Task: estimate the r²SCAN result for interstitial O in a non-crystalline In-Ga-Zn mixed oxide (In:Ga:Zn = 2:1:3 by moles of metal) (charge -2, as an oxide ion, with O bonded to Zn at 1.89 Å, Zn at 1.92 Å, Zn at 2.08 Å, Zn at 2.11 Å) (remark: a learned potential made the glass).
Answer: highest harmonic wavenumber of the defect's atoms, with the host held 577 cm-1 and Bader charge of that O -1.30 e